Relaxed structures from a DFT study of the reaction O-H* + Ta(NMe2)5 → O-Ta(NMe2)4* + HNMe2 (first ligand exchange) on hydroxylated monoclinic HfO2(-111), with 2.3 terminal OH, 2.3 bridging OH and 2.3 H2O per nm²

They can include metastable forms and reference structures, such as a clean host or a free molecule. Learned potentials proposed many of the starting structures, and made any amorphous part.

A slab (C8H47Hf36N4O84Ta), relaxed in r2SCAN+rVV10 with the first 54 atoms held:
180
Lattice="11.8704 0 0 -4.9449 11.0328 0 0 0 30" pbc="T T F"
H 5.781 0.335 6.001
H 0.175 4.016 6.002
H 6.436 7.677 6
H 2.74 1.61 6.149
H 3.403 8.965 6.148
O 3.085 2.509 6.249
H 2.27 3.106 6.204
H 9.008 5.277 6.155
H 8.532 6.772 6.205
O 3.746 9.864 6.249
H 2.931 10.46 6.204
O -2.521 6.178 6.25
O 6.57 0.337 6.549
O 7.226 7.679 6.548
O 0.965 4.016 6.55
H 7.351 2.435 6.778
H 1.745 6.111 6.779
H -3.86 9.795 6.774
O 7.866 3.129 7.224
O 2.26 6.805 7.224
O -3.345 10.486 7.223
O 10.631 0.476 7.784
O 5.025 4.154 7.785
O -0.58 7.831 7.784
O 4.208 0.469 7.934
O -1.397 4.146 7.936
O 4.867 7.824 7.936
Hf 9.511 2.274 8.338
Hf 3.906 5.952 8.338
Hf -1.699 9.63 8.337
Hf 3.778 2.548 8.42
Hf -1.828 6.225 8.42
Hf 4.438 9.903 8.42
O 8.237 0.675 8.486
O 2.632 4.353 8.487
O -2.974 8.031 8.483
Hf 6.253 0.118 8.598
O 1.75 1.951 8.561
Hf 0.649 3.796 8.598
O 8.016 5.628 8.565
Hf 6.913 7.473 8.598
O 2.41 9.307 8.561
Hf 0.501 0.396 8.899
Hf 6.766 4.074 8.9
Hf 1.161 7.751 8.899
O 5.815 2.093 9.198
O 0.21 5.771 9.199
O 6.476 9.449 9.198
O -0.583 2.231 9.48
O 5.682 5.909 9.48
O 0.077 9.586 9.479
O 8.479 3.11 9.806
O 2.873 6.789 9.806
O -2.731 10.466 9.805
O 3.74 2.849 10.469
O -1.865 6.533 10.459
O 4.402 10.202 10.456
O 6.617 0.17 10.846
O 1.021 3.839 10.847
O 7.28 7.521 10.835
O 0.202 0.292 11.022
O 6.473 3.97 11.024
O 0.863 7.646 11.021
Hf 5.445 2.001 11.371
Hf -0.139 5.676 11.359
Hf 6.128 9.344 11.36
O 4.201 0.414 11.609
Hf -0.26 2.293 11.617
O -1.399 4.095 11.583
Hf 6.001 5.974 11.618
O 4.864 7.767 11.589
Hf 0.392 9.65 11.619
O 9.642 1.683 11.82
Hf 8.52 3.505 11.796
O 4.047 5.358 11.827
Hf 2.907 7.16 11.809
O -1.564 9.044 11.819
Hf -2.707 10.84 11.815
Hf 8.401 0.086 12.025
Hf -2.82 7.464 12.045
Hf 2.798 3.772 12.066
O 1.769 1.802 12.406
O 8.033 5.496 12.388
O 2.424 9.156 12.388
O 7.237 1.943 12.586
O 1.635 5.615 12.577
O -3.983 9.297 12.574
O -1.095 6.608 12.935
O 5.157 10.248 12.944
O 4.525 2.913 12.973
O -0.261 2.651 13.62
O 6.033 6.357 13.629
O 0.416 10.009 13.637
O 8.835 3.57 13.911
O 3.237 7.241 13.944
O -2.391 10.891 13.954
O 2.429 3.667 14.205
O -3.173 7.366 14.201
O 3.085 11.022 14.178
Hf 1.472 1.71 14.537
Hf 7.748 5.393 14.527
Hf 2.144 9.049 14.518
Hf 7.595 1.977 14.694
O 0.182 0.172 14.815
Hf 1.993 5.641 14.8
Hf -3.617 9.347 14.831
O 6.53 3.794 14.898
O -0.005 5.092 14.873
O 0.903 7.49 14.866
O 5.643 1.391 14.975
Hf -1.134 6.9 14.969
O 6.284 8.777 14.962
Hf 5.132 10.605 14.975
Hf 4.486 3.234 15.059
Hf -1.273 3.511 15.089
Hf 4.997 7.182 15.106
Hf -0.623 10.845 15.108
O 4.026 5.305 15.44
O 9.556 1.65 15.473
O -1.557 8.95 15.47
O 3.222 1.609 15.631
O 9.489 5.296 15.635
O 3.87 9 15.658
O 6.658 6.316 16.146
O 0.386 2.699 16.174
O 1.024 9.955 16.22
H 0.879 3.441 16.576
H 1.556 10.618 16.682
O 1.644 5.322 16.826
O 7.254 1.673 16.936
O -3.765 9.712 16.856
H 6.545 5.847 17
H 6.424 2.181 17.166
O 5.045 3.198 17.151
H 0.368 6.258 17.172
O -0.432 6.882 17.156
H -0.055 7.77 17.245
H 6.686 10.209 17.209
O 5.698 10.477 17.18
H 2.41 5.28 17.427
H -3.08 9.387 17.443
H 5.215 9.715 17.519
H 7.944 1.89 17.574
H 3.241 7.271 17.606
H 7.806 4.056 17.652
H 4.993 6.876 17.678
H 2.486 2.767 17.813
H 8.507 5.608 18.073
C 4.067 6.942 18.255
C 7.894 4.786 18.46
Ta 4.956 3.952 18.83
C 2.252 2.671 18.873
N 6.572 5.265 18.861
N 3.767 5.672 18.894
H 1.921 1.635 19.033
H 4.217 7.75 18.989
H 5.277 1.02 19.093
H 1.399 3.329 19.102
H 7.111 7.298 19.119
H 8.443 4.321 19.29
H 1.836 6.399 19.378
N 3.421 2.965 19.683
C 6.735 6.442 19.7
H 6.876 0.759 19.819
C 5.925 1.302 19.925
N 6.157 2.736 19.945
C 2.702 5.921 19.86
H 5.791 6.724 20.164
H 2.368 4.995 20.319
H 7.463 6.263 20.504
H 3.037 6.602 20.658
H 5.453 0.945 20.852
H 7.996 2.585 20.984
C 3.214 2.619 21.067
C 7.016 3.082 21.054
H 7.18 4.157 21.102
H 2.943 1.559 21.174
H 2.395 3.199 21.522
H 4.118 2.807 21.649
H 6.576 2.768 22.014

A slab (C8H47Hf36N4O84Ta), relaxed in r2SCAN+rVV10 with the first 54 atoms held:
180
Lattice="11.8704 0 0 -4.9449 11.0328 0 0 0 30" pbc="T T F"
H 5.781 0.335 6.001
H 0.175 4.016 6.002
H 6.436 7.677 6
H 2.74 1.61 6.149
H 3.403 8.965 6.148
O 3.085 2.509 6.249
H 2.27 3.106 6.204
H 9.008 5.277 6.155
O -2.521 6.178 6.25
H 8.532 6.772 6.204
O 3.746 9.864 6.249
H 2.93 10.46 6.204
O 6.57 0.337 6.549
O 7.226 7.679 6.548
O 0.964 4.016 6.55
H 7.351 2.435 6.778
H 1.745 6.111 6.779
H -3.86 9.795 6.774
O 7.866 3.129 7.224
O 2.26 6.805 7.224
O -3.345 10.486 7.223
O 10.631 0.476 7.784
O 5.026 4.154 7.785
O -0.58 7.831 7.784
O 4.208 0.469 7.934
O -1.398 4.146 7.936
O 4.867 7.824 7.936
Hf 9.511 2.274 8.338
Hf 3.906 5.952 8.338
Hf -1.699 9.63 8.337
Hf 3.778 2.548 8.42
Hf -1.828 6.225 8.42
Hf 4.438 9.903 8.42
O 8.237 0.675 8.486
O 2.632 4.353 8.487
O -2.974 8.031 8.483
Hf 6.253 0.118 8.598
O 1.75 1.951 8.561
Hf 0.649 3.796 8.598
O 8.016 5.628 8.565
Hf 6.913 7.473 8.598
O 2.41 9.307 8.561
Hf 0.501 0.396 8.9
Hf 6.766 4.074 8.9
Hf 1.161 7.751 8.899
O 5.815 2.093 9.198
O 0.21 5.771 9.199
O 6.476 9.449 9.198
O -0.583 2.231 9.48
O 5.682 5.909 9.48
O 0.077 9.586 9.479
O 8.479 3.11 9.806
O 2.873 6.789 9.806
O -2.731 10.466 9.805
O 3.738 2.833 10.448
O -1.866 6.536 10.466
O 4.406 10.214 10.455
O 6.608 0.152 10.847
O 1.017 3.833 10.838
O 7.288 7.532 10.839
O 0.206 0.281 11.026
O 6.472 3.977 11.018
O 0.863 7.661 11.026
Hf 5.465 1.986 11.347
Hf -0.15 5.68 11.363
Hf 6.131 9.346 11.355
O 4.856 7.773 11.542
Hf -0.262 2.282 11.604
O -1.4 4.09 11.582
Hf 5.999 5.984 11.601
O 4.208 0.407 11.653
Hf 0.379 9.655 11.69
O 9.654 1.673 11.822
Hf 8.512 3.488 11.798
O 4.049 5.371 11.827
Hf 2.901 7.186 11.798
O -1.573 9.033 11.803
Hf -2.695 10.814 11.83
Hf 8.389 0.094 12.026
Hf 2.792 3.788 12.01
Hf -2.814 7.463 12.062
O 1.797 1.772 12.395
O 8.041 5.499 12.378
O 2.408 9.18 12.402
O 7.232 1.933 12.55
O 1.632 5.639 12.551
O -3.981 9.294 12.612
O 4.522 2.924 12.903
O 5.142 10.2 12.945
O -1.083 6.609 12.955
O -0.225 2.667 13.59
O 6.063 6.468 13.592
O 0.327 9.9 13.749
O 8.848 3.534 13.897
O 3.233 7.243 13.92
O 2.442 3.707 14.116
O -2.316 10.818 14.073
O 8.033 0.019 14.175
O -3.116 7.41 14.228
Hf 1.476 1.705 14.487
Hf 7.747 5.395 14.477
Hf 2.116 9.056 14.52
O 0.197 0.16 14.679
O 6.495 3.842 14.676
Hf 7.611 1.993 14.76
O 0.026 5.057 14.821
Hf 2.007 5.646 14.755
Hf 4.481 3.288 14.903
Hf -3.62 9.357 14.874
O 5.623 1.446 14.986
Hf -1.098 6.836 15.021
O 0.925 7.461 14.99
Hf 5.122 10.603 14.952
Hf -1.266 3.5 15.052
Hf 5.005 7.208 15.089
O 6.329 8.805 15.128
O 9.643 1.632 15.426
O 4.054 5.347 15.42
Hf -0.598 10.971 15.357
O 3.235 1.747 15.515
O 9.469 5.261 15.567
O 3.898 8.992 15.615
O -1.622 8.775 15.94
O 6.638 6.236 16.137
O 0.379 2.637 16.16
O 1.21 10.067 16.157
H 0.917 3.353 16.564
H 1.748 10.7 16.65
H 7.257 6.758 16.711
O 7.38 2.062 16.827
O 1.746 5.079 16.769
O -3.691 9.925 16.901
H 5.568 4.427 17.022
H 10.887 0.822 17.097
H 6.089 2.95 17.127
O 5.248 3.51 17.062
H 0.42 5.866 17.132
O -0.499 6.267 17.085
H 6.755 10.52 17.097
O 5.814 10.893 17.092
H 2.556 5.069 17.286
H 8.181 2.077 17.355
H 1.954 1.074 17.585
N 3.815 0.01 17.655
H 3.38 2.091 17.834
H -0.622 6.974 17.778
H 1.05 8.582 17.814
Ta -2.344 9.11 17.962
C 2.926 1.128 18.068
H 7.89 5.305 18.141
N 8.279 7.381 18.14
H -2.273 5.722 18.215
H 6.509 8.555 18.23
H 5.458 1.196 18.296
H 0.811 10.493 18.359
C 5.006 0.222 18.506
C 8.613 6.019 18.56
H 6.282 6.841 18.598
C 6.966 7.693 18.717
C 0.751 8.202 18.789
H 1.167 7.19 18.905
N -0.707 8.173 18.918
H 2.773 1.086 19.149
H 6.907 10.43 19.081
H 4.729 0.218 19.565
H 1.201 8.817 19.577
H 8.562 5.909 19.653
N -2.999 9.919 19.697
H 7.04 7.904 19.793
C -4.274 10.593 19.9
H 0.814 0.644 20.018
H -0.755 6.347 20.003
C -1.012 7.407 20.133
H -2.065 7.476 20.398
H -1.192 9.768 20.784
H 7.119 10.229 20.819
C -2.207 10.13 20.901
H -0.423 7.783 20.977
H 2.785 0.167 21.149
H -2.668 9.625 21.761

A slab (C8H47Hf36N4O84Ta), relaxed in r2SCAN+rVV10 with the first 54 atoms held:
180
Lattice="11.8704 0 0 -4.9449 11.0328 0 0 0 30" pbc="T T F"
H 5.781 0.335 6.001
H 0.175 4.016 6.002
H 6.436 7.677 6
H 2.74 1.61 6.149
H 3.403 8.965 6.148
O 3.085 2.509 6.249
H 2.27 3.106 6.204
H 9.008 5.277 6.155
H 8.532 6.772 6.205
O 3.746 9.864 6.249
H 2.931 10.46 6.204
O -2.521 6.178 6.25
O 6.57 0.337 6.549
O 7.226 7.679 6.548
O 0.965 4.016 6.55
H 7.351 2.435 6.778
H 1.745 6.111 6.779
H -3.86 9.795 6.774
O 7.866 3.129 7.224
O 2.26 6.805 7.224
O -3.345 10.486 7.223
O 10.631 0.476 7.784
O 5.025 4.154 7.785
O -0.58 7.831 7.784
O 4.208 0.469 7.934
O -1.397 4.146 7.936
O 4.867 7.824 7.936
Hf 9.511 2.274 8.338
Hf 3.906 5.952 8.338
Hf -1.699 9.63 8.337
Hf 3.778 2.548 8.42
Hf -1.828 6.225 8.42
Hf 4.438 9.903 8.42
O 8.237 0.675 8.486
O 2.632 4.353 8.487
O -2.974 8.031 8.483
Hf 6.253 0.118 8.598
O 1.75 1.951 8.561
Hf 0.649 3.796 8.598
O 8.016 5.628 8.565
Hf 6.913 7.473 8.598
O 2.41 9.307 8.561
Hf 0.501 0.396 8.899
Hf 6.766 4.074 8.9
Hf 1.161 7.751 8.899
O 5.815 2.093 9.198
O 0.21 5.771 9.199
O 6.476 9.449 9.198
O -0.583 2.231 9.48
O 5.682 5.909 9.48
O 0.077 9.586 9.479
O 8.479 3.11 9.806
O 2.873 6.789 9.806
O -2.731 10.466 9.805
O 3.738 2.85 10.456
O -1.867 6.538 10.468
O 4.403 10.199 10.46
O 6.622 0.158 10.833
O 1.015 3.859 10.848
O 7.282 7.518 10.852
O 0.203 0.288 11.024
O 6.469 3.973 11.021
O 0.871 7.645 11.029
Hf 5.463 1.991 11.35
Hf -0.17 5.689 11.392
Hf 6.133 9.344 11.36
O 4.208 0.416 11.603
Hf -0.266 2.299 11.609
O -1.41 4.087 11.578
Hf 6.004 5.977 11.618
O 4.862 7.772 11.605
Hf 0.398 9.646 11.617
O 9.649 1.679 11.818
Hf 8.508 3.486 11.805
O 4.031 5.367 11.814
Hf 2.907 7.167 11.814
O -1.559 9.042 11.823
Hf -2.7 10.84 11.806
Hf 8.398 0.095 12.034
Hf 2.782 3.782 12.032
Hf -2.785 7.443 12.086
O 1.767 1.815 12.373
O 8.031 5.484 12.403
O 2.433 9.161 12.406
O 7.228 1.932 12.563
O 1.617 5.623 12.634
O -3.971 9.288 12.588
O 4.51 2.93 12.926
O 5.176 10.271 12.944
O -1.1 6.57 12.976
O -0.233 2.69 13.615
O 6 6.326 13.633
O 0.417 9.993 13.626
O 8.839 3.521 13.916
O -2.389 10.942 13.923
O 3.217 7.227 13.951
O 8.048 0.008 14.188
O 2.436 3.681 14.185
O -3.182 7.349 14.249
Hf 1.483 1.709 14.502
Hf 7.76 5.381 14.52
Hf 2.128 9.065 14.54
Hf 7.6 1.975 14.775
O 6.502 3.828 14.836
Hf 1.947 5.651 14.791
Hf -3.615 9.338 14.797
O 0.227 0.153 14.854
O 5.612 1.442 14.88
Hf 4.482 3.222 14.941
O 6.258 8.772 14.93
O 0.923 7.491 14.994
Hf 5.132 10.581 14.972
Hf -1.281 3.496 15.1
O 0.02 5.103 15.061
Hf 4.987 7.185 15.097
Hf -0.618 10.872 15.08
Hf -1.145 6.948 15.192
O -1.589 9.058 15.419
O 9.642 1.631 15.5
O 3.996 5.311 15.516
O 3.23 1.647 15.635
O 9.453 5.22 15.639
O 3.872 8.996 15.649
O 0.407 2.629 16.172
O 6.631 6.312 16.209
O 1.069 10.107 16.166
H 0.948 3.373 16.512
H 7.157 7.015 16.632
H 1.568 10.849 16.555
O 7.266 1.722 16.836
O -3.912 9.065 16.849
H 2.87 4.773 16.916
O 1.906 4.913 17.01
O 5.234 3.338 17.132
H 5.629 4.225 17.116
H 11.15 0.462 17.235
H 6.026 2.708 17.162
O -0.975 7.083 17.163
H 6.66 9.997 17.202
O 5.847 10.598 17.17
H -3.092 8.973 17.348
H 8.077 1.715 17.354
H -0.649 6.336 17.68
H 2.426 8.858 17.719
H 4.556 7.906 17.897
H -1.648 4.342 18.12
H 1.793 2.505 18.19
H 3.489 2.067 18.286
H -0.201 3.33 18.31
H 0.996 8.058 18.341
C 2.041 8.295 18.571
C -0.835 4.06 18.81
H 4.809 6.368 18.76
N 2.829 7.085 18.756
C 4.259 7.312 18.774
C 2.649 2.463 18.862
Ta 1.908 5.406 19.131
N -0.081 5.231 19.226
N 2.972 3.772 19.409
H -1.808 6.404 19.508
H 2.08 8.945 19.457
H 2.416 1.761 19.674
H 4.999 3.348 19.746
H -1.298 3.569 19.678
H 4.577 7.888 19.654
C -0.902 6.112 20.05
C 4.117 3.693 20.299
H -0.361 7.023 20.304
H 4.338 4.665 20.74
H -1.195 5.607 20.98
H 3.928 2.979 21.112
N 1.999 5.844 21.101
H 2.921 7.727 21.114
H 1.037 4.02 21.542
C 2.541 6.981 21.807
C 1.491 4.871 22.053
H 1.777 7.458 22.439
H 3.362 6.682 22.477
H 2.297 4.489 22.697
H 0.735 5.318 22.713
